Calculated properties

Task: estimate the HSE06 on r2SCAN geometries result for a Ga atom (with a share of the trapped electrons; neighbours O at 1.87, 1.89 and 1.96 Å; nearest metal In at 2.63 Å; 1.69 Å from the defect) at an O vacancy (charge 0; the missing O was bonded to 2 In and 1 Ga; nearest metals Ga at 1.7 Å, In at 1.9 Å, In at 2.7 Å, In at 3.5 Å and In at 3.6 Å) in amorphous InGaZnO$_4$ (remark: such values missed their lab check; a learned potential made the glass).
Answer: quadrupole interaction constant C_Q of the ⁷¹Ga nucleus 19.5 MHz and EFG tensor asymmetry 0.29

Q: What does PBE0-D3(BJ) give for the gas-phase reaction V(O)Me3 → V(O)Me2 + Me?
A: The length of the V-C bond to the dissociating ligand before dissociation is 2.003 Å, the total Mayer-Wiberg bond order to the leaving ligand is 0.88, the relaxed force constant of the bond that breaks is 219 N/m, the q$_{Bader}$(leaving ligand) in the reactant is -0.38 e and the D$_e$ (frozen fragment geometries) is 275 kJ mol⁻¹.

Q: What does PBE0-D3(BJ)/SMD//B3LYP-D4 give for the aqueous cleavage of the Si-Si bond of SiH2(OH)-SiH2BH3⁻ (a cluster model of boron-doped silicon) by F⁻ (3 further explicit waters, etchant at 1 mol/L, an alternative to the lowest path found, associative path) (remark: this method missed its lab check; rough, as a constrained structure stands in for a saddle; continuum solvation is poor at so high a charge)?
A: The overall free-energy barrier ΔG‡ (25 °C, largest climb from the reactants or any earlier minimum) is 127.2 kJ mol⁻¹.

Task: estimate the LDA result for Al-doped polar orthorhombic HfO$_2$ (Pca2₁) with Al on 6.25% of cation sites and charge-compensating vacancies on 1.56% of O sites (-1% biaxial strain relative to the polar phase's (111) plane, lowest-energy orientation for this phase, one Hf$_{30}$Al$_2$O$_{63}$ SQS cell) (remark: not checked against measurements).
Answer: shortest pseudocubic lattice parameter 4.951 Å, median of the three pseudocubic lattice parameters 4.961 Å and max(a$_{pc}$, b$_{pc}$, c$_{pc}$) 5.144 Å

Task: estimate the ωB97M-V//r2SCAN+rVV10 result for MoO2Cl2 adsorbed on a full inhibitor layer of 1,2-ethanedithiol (bound by ethanedithiol + OH* → C2H5S2* + H2O; 2.7 per nm²), less one molecule per cell, on non-crystalline Al$_2$O$_3$ with 7.2 surface OH groups per square nanometer (1.11 nm² of surface per supercell) (remark: not checked against measurements; one patch of a glass that a learned potential made; the slab has a lower form).
Answer: ΔE$_{ads}$ for the molecularly adsorbed state (negative = stable) -1.41 eV

Task: estimate the PBEsol + Boltzmann transport with a constant relaxation time result for Ca2Pd2Ge (space group Fdd2) (r2SCAN structure, axes c < a < b) (remark: the same calculation in r2SCAN missed its lab check on Hall coefficients for a constant mean free path; the mean Hall coefficient's sign depends on the scattering that is assumed; so anisotropic that a polycrystal's value can lie far from the mean).
Answer: ordinary Hall coefficient R$_0$ at 295 K in a weak field parallel to a (negative for electron-like carriers) -6.70 ×10⁻¹⁰ m³/C, low-field ordinary Hall constant at 295 K for a field applied along the b direction (positive if hole-like) 11.9 ×10⁻¹⁰ m³/C, low-field ordinary R$_H$ (295 K, H ∥ c) 16.6 ×10⁻¹⁰ m³/C and ordinary Hall coefficient R$_0$ in the weak-field limit at 295 K, averaged over directions (negative for electron-like carriers) 7.26 ×10⁻¹⁰ m³/C

Q: What does harmonic transition-state theory on rev-vdW-DF2 give for the reaction RuO4* → RuO3* + O* on Al-terminated RuAl(100) precovered with 2.8 CH3 per nm² (slab area 1.07 × 10⁻¹⁴ cm² per cell) (remark: this method missed its lab check on clean surfaces' barriers; the surface itself rearranges; the barrier may be too high, as the path starts above the reactants' lowest state; may be too fast, as any rise to the separated fragments isn't counted)?
A: The log10 of the forward rate coefficient in s⁻¹ at 200 °C is 3.9, the log10 of the forward rate coefficient in s⁻¹ at 300 °C is 5.6 and the log10 of the forward rate coefficient in s⁻¹ at 400 °C is 6.8.

Q: What does r2SCAN+rVV10 give for the reaction HfCl4 → HfCl3* + Cl* at a full inhibitor layer of 3-hexyne (bound by hexyne → C6H9* + ½ H2; 3.2 per nm²) on Ru(0001) (clean surface) (1.57 nm² of surface per supercell) (remark: not checked against measurements)?
A: The ΔE$_r$ for forming the adsorbed products from the non-interacting reactants is 0.19 eV.

Task: estimate the rev-vdW-DF2 result for the reaction MoO(OH)Cl2* → MoOCl2* + OH* on Si-terminated tetragonal MoSi2(112) (remark: this method missed its lab check).
Answer: forward barrier E$_a$,fwd, referenced to the adsorbed reactant 0.12 eV

Task: estimate the rev-vdW-DF2 result for SiN(C(CH$_3$)(NCH$_3$))(CH$_3$)(ad) on the iridium (111) crystal face.
Answer: net charge of the adsorbed species by Bader analysis 1.28 e, work function change upon adsorption at one adsorbate per 1.03 nm² -2.10 eV and highest-frequency harmonic mode of the adsorbate 3069 cm-1

Q: What does transition-state theory on r2SCAN+rVV10 give for the reaction Ta-O + H2O → Ta-OH + H-O of one molecule with one Ta-O bond in a-Ta$_2$O$_5$ (for cleavage of one 1.85 Å bond selected for a low transition-state energy, where the attacked Ta has 5 O neighbors and the departing O has 2 Ta neighbors, with an Ta–O–Ta angle of 134°) (remark: not checked against measurements; a learned potential made the glass; other bonds change too; may be several orders of magnitude too high; the search is unsure in glasses with a metal; the attacked bond doesn't fully break; a higher saddle may lie on the way; no tunnelling or back reaction)?
A: The base-10 logarithm of the unimolecular rate constant in s⁻¹ for reaction of the pre-reactive complex at 25 °C is 2.7 and the lg r at 25 °C (reaction frequency r per bond in s⁻¹, gas uptake equilibrated at 1 bar) is 2.7.

Q: What does dielectric-dependent range-separated hybrid r2SCAN give for S-substitutional Pt in freestanding ML 2H-MoS$_2$ (remark: a charge is only barely stable)?
A: The most stable charge state for E$_F$ at midgap is 0.00 e, the maximum stable charge state is 1 e and the q$_{min}$ (stable charge states) is -1 e.

Q: What does r2SCAN + Landauer transport give for the fcc Ir(111) / 7 atomic planes of Ti-terminated rock-salt TiN(111) / fcc Ir(111) junction (listed from the bottom up, matched at 16:13:16 surface cells, strained by up to 0.5%, each crystal's close-packed rows turned from the last one's by 14° then 14°, the two leads twinned) (remark: this method missed its lab check on sharp joins of pure metals; an idealized interface)?
A: The area-normalized resistance is 1.80 fΩ m², the ⟨R⟩, average electron reflection probability is 77.2 % and the Landauer conductance per unit area is 0.4279 ×10¹⁵ S/m².

Q: What does optB88-vdW//r2SCAN+rVV10 give for the reaction Ru(EtCp)2 → C14H17Ru* + H* (by C-H scission; Ru(EtCp)2 = bis(ethylcyclopentadienyl)ruthenium) at a full inhibitor layer of acetylacetone (enol) (bound by Hacac → C5H7O2* + ½ H2; 2.7 per nm²) on bare W(110) (1.48 nm² cell) (remark: not checked against measurements; an unconfirmed saddle)?
A: The transition-state energy relative to the separated reactants is 1.21 eV, the ΔE‡ (from the adsorbed state) is 2.17 eV and the TS energy on the inhibited surface relative to that on the uninhibited surface, each at its best site is 4.33 eV.

Q: What does HSE06-D3(BJ)//r2SCAN+rVV10 with a ωB97M-V cluster correction give for the etch step (*Si)3Si• + COF2(g) → (*Si)3SiF + COF(g) (the dangling bond taking F from COF2) on Si(111) surface with each topmost Si atom bonded to one H atom (simulation box with 1.15 nm² in-plane area) (remark: not checked against measurements)?
A: The adsorption energy of the pre-reaction complex (negative if exothermic) is -0.17 eV, the relative energy of the separated products (separated reactants = 0) is -0.52 eV, the energy change on forming the adsorbed products from the separated reactants is -0.69 eV and the desorption energy E$_{des}$ of the volatile product is 0.17 eV.

Q: What does HISS give for a substitutional Te impurity at the O site in β-Ga$_2$O$_3$ (O site with Ga coordination number 3 and average bond distance 1.91 Å, supercell moment 0 μB for charge +2, 1 μB for charge +1) (remark: a lower electronic state was found; one charge is never the lowest (negative U); such values missed their lab check)?
A: The vertical emission energy for recombination of a conduction band electron with the defect in charge state +2 is 0.40 eV and the vertical electron photoionization energy of the defect in charge state +1 is 4.54 eV.

Task: estimate the rev-vdW-DF2//r2SCAN+rVV10 result for the reaction O-H* + Ru(EtCp)2 → O-Ru(EtCp)* + EtCpH (Ru(EtCp)2 = bis(ethylcyclopentadienyl)ruthenium) on 4H-SiC(0001), with one OH on each top Si atom (0.98 nm² cell) (remark: r2SCAN+rVV10 missed its lab check on barriers; a higher saddle may lie on the way; crowded by its periodic images; on the hexagonally stacked one of this polytype's two terraces; the saddle covers only part of the step).
Answer: ΔE‡ (from the adsorbed state) 2.76 eV and transition-state energy relative to the separated reactants 2.06 eV

Task: estimate the B2GP-PLYP-D3(BJ)//ωB97X-D3(BJ) result for dissociative ionization of gaseous NiF(OH) by electron impact to give NiF + OH⁺ + 2 e⁻ (remark: not checked against measurements).
Answer: 0 K thermochemical limit for the reaction 16.61 eV

Task: estimate the r2SCAN+rVV10 result for P21/c Hf$_{0.5}$Zr$_{0.5}$O$_2$ with 3.12% of the cations replaced by Ca, charge-balanced by O vacancies at 1.56% site concentration (+3% biaxial strain relative to the polar phase's (111) plane, lowest-energy orientation for this phase, one Zr$_{16}$Hf$_{15}$CaO$_{63}$ SQS cell) (remark: not checked against measurements).
Answer: shortest pseudocubic lattice parameter 4.989 Å, median of the three pseudocubic lattice parameters 5.154 Å and max(a$_{pc}$, b$_{pc}$, c$_{pc}$) 5.347 Å

Task: estimate the rev-vdW-DF2 on r2SCAN+rVV10 geometries result for one Ta atom on free-standing monolayer 1T-PtSe2 with two Se vacancies, one in each face and as close as they can be (remark: not checked against measurements; a trap on the path costs more to leave).
Answer: ΔE‡ for passage through the sheet, relative to the landing site 0.76 eV

Q: What does r2SCAN on r2SCAN+rVV10 geometries give for a C atom (bonded to O and Co; C-O 1.14 Å, C-Co 1.75 Å) of intact adsorbed Co(CO)3(NO) on pristine CoSi$_2$(111) terminated by a complete Si–Co–Si triple layer (0.91 nm⁻² coverage) (remark: at best metastable, as a reacted form is lower)?
A: The ground-state q$_{Bader}$(C) is 0.97 e, the final-state partial charge on C from Bader analysis, including the charge of the core hole is 0.31 e and the change in adsorbate Bader electron population from the ground state to the core-hole state (overestimates electron transfer) is 0.86.

Q: What does B2GP-PLYP-D3(BJ)//ωB97X-D3(BJ) give for I⁺ fragment ion production via e⁻ + InI$_3$ → InI$_2$ + I⁺ + 2e⁻ in the gas phase (remark: not checked against measurements)?
A: The 0 K thermochemical limit for the reaction is 12.83 eV.

Task: estimate the r2SCAN ΔSCF on r2SCAN+rVV10 geometries result for a C atom (bonded to 3 C and La; one of 3 alike) of intact adsorbed La(iPrCp)3 on α-cristobalite SiO2(101) with 4.9 single silanols per nm² (coverage 0.61 per nm²) (remark: not checked against measurements).
Answer: initial-state part of the C 1s shift (relative to C bonded to 3 C and La in gaseous La(iPrCp)3) 0.21 eV

Q: What does r2SCAN + T-matrix and Boltzmann transport give for interstitial Cl in C (space group Fd-3m) (charge -1, no free-carrier scattering, 1e20 defects/cm³) (remark: this method missed its lab check on dopants that give free carriers)?
A: The 300 K lattice thermal conductivity with phonon MFPs boundary-limited to 20 nm is 58.0 W/m-K, the 300 K lattice thermal conductivity with phonon MFPs boundary-limited to 100 nm is 143 W/m-K and the 300 K lattice thermal conductivity with phonon MFPs boundary-limited to 1000 nm is 270 W/m-K.

Task: estimate the RPBE on rescaled rev-vdW-DF2 geometries result for P in place of one Rh atom 4.0 Å below the Rh(110) surface (remark: the same calculation in rev-vdW-DF2 missed its lab check on pure metals).
Answer: substitution energy E$_{sub}$ with PH$_3$ gas minus 3/2 H$_2$ as the P reservoir and solid Rh as the Rh reservoir -0.14 eV and E$_{segr}$ from a like site at 5.2 Å depth to this site (negative if exothermic) -0.02 eV

Task: estimate the r2SCAN+rVV10 result for t-phase (P42/nmc) ZrO$_2$ with Ta dopants on 12.5% and compensating vacancies on 3.12% of the cation sublattice (0 GPa, Zr$_{27}$Ta$_4$O$_{64}$ quasirandom supercell, single configuration) (remark: this method missed its lab check).
Answer: energy relative to the polar orthorhombic Pca2_1 phase 21.5 meV per formula unit

Q: What does ωB97X-D3(BJ) give for the transition state of the gas-phase reaction Ru(C2H5)Cp(CO)2 + cyclo[CH2SiH2CH2SiH2] → Ru(CH2SiH2CH2SiH2CH2CH3)Cp(CO)2 (singlet path, step 2 of 2; second reactant: a molecular model of a carbosilane ring of two Si; surface modeled: a low-k organosilicate)?
A: The magnitude of ν$_{imag}$ is 107 cm-1 and the overall charge on the first reactant's atoms by Hirshfeld (stockholder) partitioning is 0.18 e.

Q: What does r²SCAN give for an O atom (bonded to 3 In; 1.50 Å from the defect) at interstitial H (charge +1; as a hydroxyl; nearest metals Zn at 2.2 Å, Zn at 2.4 Å, Zn at 2.5 Å, In at 2.6 Å and In at 2.7 Å) in a-In-Zn-O (cation ratio In:Zn = 1:1) (remark: not checked against measurements; a learned potential made the glass; includes a lasting rearrangement of the glass; without the cell's charged background, about 0.2 eV higher per unit of positive charge; with the core hole its sign may differ)?
A: The initial-state chemical shift of the O 1s binding energy from its mean in the defect-free film is 0.25 eV and the O 1s binding energy shift in the initial-state approximation, relative to the same atom without the defect is 0.10 eV.

Task: estimate the GGA-PBEsol result for the band of the symmetric N-H stretch of NH2 bonded to Mo (one mode per cell) at the reacting site after the step N-MoCl4* + NH3 → N-MoCl3(NH2)* + HCl (earlier: MoCl5 binds at N-H and loses Cl as HCl; one surface proton had also moved) on (0001) surface of β-Si$_3$N$_4$ bearing 6.0 NH$_2$ and 6.0 NH per square nanometer (computational cell 1.5 nm² in area) (remark: not checked against measurements; the product may have lower forms).
Answer: infrared intensity per cell for polarization perpendicular to the surface 4.0 km/mol

Q: What does HSE06 on r2SCAN geometries give for an O atom (bonded to 3 In and 2 Zn; to 3 In and 1 Zn without the defect; 2.42 Å from the defect) at an O vacancy holding one H (charge -1; as H on metal; the missing O was bonded to 1 In and 3 Zn; nearest metals Zn at 1.6 Å, Zn at 1.8 Å, In at 2.0 Å, Zn at 2.2 Å and Zn at 3.1 Å) in amorphous indium gallium zinc oxide with an atomic ratio of In:Ga:Zn = 5:1:6 (remark: such values missed their lab check; a learned potential made the glass; it may ionize in a larger cell; metals trap two of the electrons, and in HSE06 such forms are almost never as stable as charge +1)?
A: The ¹⁷O quadrupolar coupling constant C_Q is -1.69 MHz.

Q: What does CCSD(T)//PBE0-D3(BJ) give for the gas-phase reaction TiF3Cl → TiF2Cl + F?
A: The bond dissociation energy at 298 K (as an enthalpy) is 541.1 kJ mol⁻¹.

Q: What does r2SCAN+rVV10 give for a 4-atom Cu cluster on bare GaN(10-10) (lowest heaped or upright form)?
A: The closest Cu···Cu contact within the cluster is 2.26 Å, the d$_{min}$(N_surf) is 1.87 Å, the Bader charge transfer from the cluster to the support (positive when the cluster loses electrons) is 0.32 e, the Hirshfeld net spin population N↑ − N↓ of the cluster is 0.0 μB and the adhesion energy of the cluster to the support, without cluster relaxation energy (positive = attractive) is 5.71 eV.